1. gallium zinc oxide (amorphous, 1 Ga per 2 Zn), Zn atom (neighbours O at 1.92, 2.01 and 2.03 Å; H at 1.61 Å; nearest metal Zn at 2.78 Å; 1.61 Å from the defect) at an O vacancy holding one H (charge 0; as H on metal; the missing O was bonded to 1 Ga and 3 Zn; nearest metals Ga at 2.0 Å, Zn at 2.0 Å, Zn at 2.3 Å, Zn at 2.6 Å and Ga at 3.5 Å): r2SCAN (remark: not checked against measurements; a learned potential made the glass; the isotropic part lacks core polarization; this form is never the stable one in HSE06) isotropic part of the ⁶⁷Zn hyperfine interaction 27.9 MHz, ⁶⁷Zn hyperfine principal value (smallest in magnitude) 26.1 MHz, zinc-67 principal hyperfine parameter A of intermediate magnitude 26.6 MHz, principal ⁶⁷Zn HFCC (largest in magnitude) 31.0 MHz
2. a-InGaZnO (In:Ga:Zn = 1:1:4), Zn atom (neighbours O at 1.87, 2.01 and 2.17 Å; H at 1.63 Å; nearest metal Ga at 2.62 Å; 1.37 Å from the defect) at an O vacancy holding one H (charge 0; as H on metal; the missing O was bonded to 2 Ga and 2 Zn; nearest metals Zn at 1.4 Å, Ga at 1.9 Å, Ga at 2.3 Å, Zn at 2.6 Å and Zn at 3.0 Å): LAK on r2SCAN geometries (remark: not checked against measurements; a learned potential made the glass; the isotropic part lacks core polarization; this form is never the stable one in HSE06) isotropic part of the ⁶⁷Zn hyperfine interaction -16.4 MHz, ⁶⁷Zn hyperfine principal value (smallest in magnitude) -12.8 MHz, zinc-67 principal hyperfine parameter A of intermediate magnitude -15.4 MHz, principal ⁶⁷Zn HFCC (largest in magnitude) -21.1 MHz